DFT results

At the r²SCAN+rVV10 level, ScBaNaH6 in #174 shows a formation energy per atom of -0.5 eV per atom.